ωB97M(2) with measured sublimation enthalpies predicts that the reaction Rh(acac)(CO)2(g) + 19/6 O3(g) → Rh(s) + 3 CO2(g) + 4 CO(g) + 7/2 H2O(g) (acac: acetylacetonate) (remark: the same calculation in ωB97M-V missed its lab check) has a ΔH(298 K) of reaction of -24.14 eV.
ωB97M-V with measured sublimation enthalpies and rev-vdW-DF2's formation energy of the solid gives the reaction Co(iPr-amd)2(g) + 2 SiH3CH3(g) → CoSi2(s) + 2 CH3CH(CH3)NCCH2(g) + 2 CH3CN(g) + 2 C2H4(g) + 7 H2(g) (iPr-amd: N,N'-diisopropylacetamidinate) (remark: this method missed its lab check) a ΔH(298 K) of reaction of 6.08 eV.
ωB97M(2) with measured sublimation enthalpies predicts that the reaction NiCp(NO)(g) + 1/2 (CH3)3CNH2(g) → Ni(s) + 9/4 C2H4(g) + 3/2 HCN(g) + CO(g) (remark: the same calculation in ωB97M-V missed its lab check) has a ΔH(298 K) of reaction of 1.80 eV.
ωB97M(2) with measured sublimation enthalpies and rev-vdW-DF2's formation energy of the solid predicts that the reaction Cu(hfac)(cod)(g) + 2/3 [AlH(CH3)2]3(g) → CuAl(s) + Al(hfac)(CH3)2(g) + cod(g) + 2 CH4(g) (cod: 1,5-cyclooctadiene, hfac: hexafluoroacetylacetonate) (remark: the same calculation in ωB97M-V missed its lab check) has a ΔH(298 K) of reaction of -2.38 eV.
ωB97M-V with measured sublimation enthalpies and rev-vdW-DF2's formation energy of the solid predicts that the gas-to-solid reaction forming one TiSi<sub>2</sub>(s) from Ti(C<sub>6</sub>H<sub>6</sub>)<sub>2</sub>(g) and 4 SiH<sub>2</sub>I<sub>2</sub>(g), with 2 C<sub>6</sub>H<sub>6</sub>(g), 2 SiI<sub>4</sub>(g) and 4 H<sub>2</sub>(g) as by-products (remark: this method missed its lab check) has a ΔH(298 K) of reaction of -2.69 eV.
CCSD(T) with measured sublimation enthalpies gives the reaction 3 WOF4(g) + 3/2 (CH3)2NNH2(g) → W(s) + 2 WF6(g) + 3 CO(g) + 6 H2(g) + 3/2 N2(g) a ΔH(298 K) of reaction of 3.70 eV.
CCSD(T) with measured sublimation enthalpies predicts that the reaction Mo(C6H6)2(g) → Mo(s) + C6H6(g) + 3 C2H2(g) has a ΔH(298 K) of reaction of 4.62 eV.
CCSD(T) with measured sublimation enthalpies and rev-vdW-DF2's formation energy of the solid gives the net reaction WCl<sub>5</sub> (gas) + 3/2 Si<sub>3</sub>H<sub>8</sub> (gas) ⟶ WSi<sub>2</sub> (solid) + 5/2 SiCl<sub>2</sub> (gas) + 6 H<sub>2</sub> (gas) a ΔH(298 K) of reaction of -2.11 eV.
ωB97M-V with measured sublimation enthalpies predicts that the reaction Co(iPr-amd)2(g) + 9/10 (CH3)3CNH2(g) → Co(s) + 9/10 CH3C(CH2)NH2(g) + 39/10 CH3CH2CH3(g) + 6/5 CHCNH2(g) + 14/5 HCN(g) (iPr-amd: N,N'-diisopropylacetamidinate) (remark: this method missed its lab check) has a ΔH(298 K) of reaction of 5.24 eV.
ωB97M(2) with measured sublimation enthalpies predicts that the reaction Cu(hfac)2(g) + Si2H6(g) → Cu(s) + 2 SiH3OC(CF3)(CHC(CF3)(O))(g) (hfac: hexafluoroacetylacetonate) (remark: the same calculation in ωB97M-V missed its lab check) has a ΔH(298 K) of reaction of -1.70 eV.
ωB97M(2) with measured sublimation enthalpies and rev-vdW-DF2's formation energy of the solid predicts that the reaction Ru(chd)(CO)3(g) + Al(CH3)3(g) → RuAl(s) + C6H6(g) + 1/4 C2H4(g) + 3 CO(g) + 5/2 CH4(g) (chd: 1,3-cyclohexadiene) (remark: the same calculation in ωB97M-V missed its lab check) has a ΔH(298 K) of reaction of -0.43 eV.